Crystal & Symmetry & System & Method & Remark & Result \\
\hline
FePtPd6Ni8 & Cmmm & - & SevenNet-l3i5 (machine-learned potential) & - & VRH shear modulus G 57.30 GPa; E_VRH 155.2 GPa; largest normal-mode wavenumber at the simulation cell's Brillouin-zone center 242.8 cm⁻¹; mixing enthalpy with respect to I4/mmm PtPd3Ni4 and I4/mmm FePd3Ni4 3.720 meV/atom; ν_VRH 0.354; longitudinal sound velocity vl (polycrystalline) 4.854 km/s \\
tetragonal Mn2FeNi (100) & I-4m2 & 7.0 Å thin film & DFT-PBEsol & doubtful & surface energy σ 3.37 J/m2 \\
orthorhombic Au8Ag3In2 (110) & Cmmm & 7.0 Å thin film & DFT-PBEsol & - & density of states within about 0.2 eV of the Fermi energy 0.368 states/eV per atom \\
tetragonal Ta3W4Cr & P4/mmm & vanadium dopant on a tungsten site (14-fold site), substituted fraction x = 1/16 & DFT-HSE06 & - & energy of substitution 0.08 eV \\
trigonal NbMo3SSe7 & P3m1 & neutral missing molybdenum atom (site 2 of 3), 36-site supercell & HSE03 & - & density of states within about 0.4 eV of the Fermi energy 0.332 states/eV per atom \\
orthorhombic TiNb5Mo6 (001) & Immm & 6.8 Å thin film & DFT-PBEsol & - & surface energy σ 2.86 J/m2 \\
monoclinic Li4NCl & C2/m & with -1.5% equibiaxial strain parallel to (10-10) in the ordered crystal's frame & DFT-PBEsol & - & lattice constant a 6.301 Å; lattice constant b 3.558 Å; lattice parameter c 6.779 Å \\
1T-vanadium(IV) selenide & - & bismuth dopant on a selenium site, substituted fraction x = 1/18 & r²SCAN+D3(BJ)-ATM & doubtful: it includes the strain energy of another functional's geometry & energy of substitution 1.14 eV \\
cubic MgPtAs (110) & F-43m & 12.8 Å thin film & DFT-PBEsol & - & surface energy σ 0.96 J/m2 \\
monoclinic cadmium metastannate & P21/m & - & MACE-MPA-0 (machine-learned potential) & - & ΔHf -1.52 eV/atom \\
rhombohedral Ba2Pt6SiAs (11-20) & R-3m & 13.4 Å thin film & DFT-r2SCAN & - & work function φ 4.22 eV \\
tetragonal HfTiMoCu & P4mm & - & DFT-HSE06 & doubtful: it includes the strain energy of another functional's geometry & ΔHf -0.07 eV/atom \\
orthorhombic titanium(II) selenide (110) & Pnma & 6.0 Å thin film & PET-OMat-S (machine-learned potential) & - & surface energy σ 0.95 J/m2 \\
LaTeO4F & C2/m & neutral Te vacancy, 28-atom cell & AM05 & - & net spin magnetic moment per cell 2 μB; maximum local spin moment 0.559 μB \\
Bi3Te2S & P-3m1 & W substituting for Bi (next to 3 S), 16.7% W & r²SCAN+rVV10 & - & net spin magnetic moment per cell 3 μB; maximum local spin moment 2.185 μB \\
In2B2PAs3 & Cm & (010) surface, 3.7 Å film & DFT-PBEsol & - & electron affinity χ 4.12 eV \\
tetragonal Y5Bi4S & I4/m & - & HSE03 & - & calculated band gap 0.00 eV \\
orthorhombic SrCa2WN4 & Pmn21 & silver dopant on a strontium site, substituted fraction x = 1/4 & mTASK & - & net spin magnetic moment per cell 1 μB; maximum local spin moment 0.254 μB \\
rhombohedral Pd5In & R32 & gold dopant on a palladium site (next to 2 In and 10 Pd), substituted fraction x = 1/20 & DFT-PBEsol & doubtful & density of states within about 0.4 eV of the Fermi energy 0.876 states/eV per atom \\
wurtzite magnesium telluride & - & sodium dopant on a magnesium site, substituted fraction x = 1/18 & HLE17 & - & net spin magnetic moment per cell 1 μB; maximum local spin moment 0.129 μB \\
cubic SrAu4In & F-43m & - & WC & - & bulk modulus B 98 GPa \\
MgZrIrAl & F-43m & - & DFT-HSE06 & - & calculated width of the largest electronic gap close to EF 1.437 eV; calculated energy gap between occupied and unoccupied states 1.437 eV \\
rhombohedral Ba2LaTaO6 & R-3 & fluorine dopant on an oxygen site, substituted fraction x = 1/18 & DFT-HSE06 & doubtful: the k-mesh, or the interpolation on it, may be too coarse & calculated width of the largest electronic gap close to EF 5.043 eV \\
tetragonal Ta3Nb5 (110) & P4/mmm & 11.6 Å thin film & DFT-HSE06 & doubtful: it includes the strain energy of another functional's geometry & surface energy σ 2.39 J/m2 \\